With r2SCAN meta-GGA, we obtain for a neutral interstitial fluorine atom in Fe4ZnMnO8 (space group F-43m, No. 216) (28-atom cell) a D(E) averaged from about 0.4 eV below to about 0.4 eV above EF of 0.286 states/eV per atom, a DOS spin polarization near EF of -25.05 %, a cell spin magnetic moment of 47.98 Bohr magnetons and a highest spin moment of any atom of 4.257 Bohr magnetons.
Calculations on mercury substituting for gallium in AlGaPt2Zr2 (space group P-6m2, No. 187) (1 in 6) with rVV10 yield a D(E) averaged from about 0.4 eV below to about 0.4 eV above EF of 0.647 states/eV per atom.
Calculations on rhodium substituting for cobalt (next to 12 Co) in AlCo7 (space group Fm-3m, No. 225) (1 in 28) with HSE06 hybrid DFT yield a D(E) averaged from about 0.4 eV below to about 0.4 eV above EF of 0.329 states/eV per atom, a DOS spin polarization near EF of -21.38 %, a cell spin magnetic moment of 44.12 Bohr magnetons and a highest spin moment of any atom of 1.767 Bohr magnetons.
Calculations on GaInNi6 (space group P4/mmm, No. 123) with DFT (PBEsol) yield a D(E) averaged from about 0.4 eV below to about 0.4 eV above EF of 1.057 states/eV per atom, a DOS spin polarization near EF of -26.94 % and a highest spin moment of any atom of 0.344 Bohr magnetons.
Calculations on tin substituting for aluminum (next to 3 Ag, 6 Al and 3 Cu) in Al4CuAg2 (space group R3m, No. 160) (1 in 16) with r²SCAN+rVV10 yield a D(E) averaged from about 0.4 eV below to about 0.4 eV above EF of 0.315 states/eV per atom.
Calculations on Ca2Pd4Ge3Si (space group C222) with DFT (PBEsol) yield a D(E) averaged from about 0.4 eV below to about 0.4 eV above EF of 0.459 states/eV per atom.
With DFT (PBEsol), we obtain for Rh8Ir (space group I4/mmm, No. 139) a D(E) averaged from about 0.4 eV below to about 0.4 eV above EF of 1.278 states/eV per atom.
Calculations on Sc4SbTeSe2 (space group P2/m, No. 10) with r2SCAN meta-GGA yield a D(E) averaged from about 0.4 eV below to about 0.4 eV above EF of 0.532 states/eV per atom, a Hill-averaged shear modulus GH of 44.33 GPa, a polycrystalline Young's modulus (Hill) of 111.4 GPa, a VRH Poisson's ratio of 0.257, a longitudinal sound velocity vl (polycrystalline) of 5.034 km s⁻¹ and a transverse wave speed cT in a polycrystalline solid of 2.880 km s⁻¹.